ordered InSb0.5As0.5 (P-4m2, #115) | RPBE | energy relative to the composition-weighted average of InSb and InAs in their F-43m forms: 19.86 meV atom⁻¹